First-principles data

When a NbRhSb(110) slab in F-43m, No. 216 (film thickness 10.9 Å) is calculated with DFT-PBEsol, the γ_surf is 1.2 J m⁻².